First-principles data

RbSb2Po4 in P-1, #2, V_Sb center, most favourable growth environment for this defect, position 2i, (x, y, z) = (0.15, 0.2, 0.53); r²SCAN+rVV10 with HSE06 band edges (remark: further charges may be stable); defect formation energy with E_F halfway between the VBM and CBM 0.40 eV
(10-11) CsNdTe2 surface in R-3m, #166, terminated by half a plane of Cs over Te, from the bulk band edges; hybrid DFT (HSE06) (remark: 4f levels left out); VBM depth below vacuum 4.39 eV